Formula & Space group & System & Method & Result \\
\hline
AuAs & P4$_{2}$/mmc, tetragonal & 197Au nuclear gamma resonance (NGR) spectrum & r²SCAN & quadrupole splitting (Au) 4.52 mm/s; field gradient Vzz (Au) 40.3 ×10²¹ V/m²; field gradient's asymmetry (Au) 0.60 \\
strontium/InAlAs$_{2}$(001) stack & - & - & r²SCAN & interface energy -2.90 J/m² \\